* LiMnCrO4 (space group P4122), (110) surface, slab: large: the study of adsorption in HSE06+D4 (starting from r2SCAN's structures) ΔE_ads(OH) at the HSE06-D4 level 0.74 eV